First-principles data

We ran DFT (r2SCAN) on an O atom (bonded to 1 In and 2 Ga; 3.98 Å from the defect) at interstitial H (charge -1; as H on metal; nearest metals Ga at 1.7 Å, Zn at 1.7 Å, Ga at 3.0 Å, In at 3.3 Å and Ga at 3.4 Å) in amorphous InGaZnO4 (remark: such values missed their lab check; a learned potential made the glass; the structure isn't a minimum in HSE06; usually not the lowest form at this charge) and found that its ¹⁷O quadrupole coupling constant (C_Q) is 4.53 MHz and its electric field gradient asymmetry parameter is 0.31.